First-principles data

With PBEsol, we obtain for Pd3Cd3Sb2 (Pm) a formation energy of -0.26 eV/atom.
With r²SCAN, we obtain for a nanosheet of GeSb₂STe₃ (+1.5% uniaxial strain in its plane, at right angles to a shortest lattice vector) (remark: doubtful) an electron affinity of 4.57 eV.
Calculations on SnPtTe₄ (P2/m, No. 10) (-3% biaxial strain in the (010) plane) with rev-vdW-DF2 yield a volume of 26.8 Å³/atom.
With LAK, we obtain for GaAl2N3 (Cm) (Cm order with 39% unlike pairs) (remark: doubtful: it includes the strain energy of another functional's geometry) a formation energy of -1.30 eV/atom.
Calculations on Ruddlesden–Popper Ba₃Sn₂O₇ with PBEsol yield a calculated smallest direct gap of 2.278 eV.
Calculations on BiSbTe₃ (R3m, No. 160) (+1.5% uniaxial strain along [1-100]) with PBE+D3(BJ) yield a mean transverse strain of -0.496 %.
Calculations on Y₂In₃Al₂N₇ (R3m, No. 160) with PET-OMAD-S+D3(BJ) (machine-learned potential) yield a lowest optical phonon at the zone centre (negative if imaginary) of 60.99 cm⁻¹.
Calculations on TiSiO₄ (titanium orthosilicate) (Cmmm, No. 65) (+1.5% biaxial strain in the (001) plane) with B3LYP yield a calculated smallest direct gap of 2.977 eV.